First-principles data

Within DFT (r2SCAN), Li2Ge (P6/mmm) is found to have a net moment of 0.00 μB per atom. Within a calculation of effective masses (r2SCAN on HSE06's structure, without spin-orbit coupling), orthorhombic perovskite bismuth indate (Pna2_1, #33) is found to have a distance from the holes' edge to the other spin's of 0.00 eV. Within DFT (r2SCAN), RbKTeO3 (P-3, #147) is found to have a net moment of 0.00 μB per atom. Sn9P8S (I4/mmm, #139) was studied in DFT (PBEsol), where its energy of formation equals -0.10 eV per atom.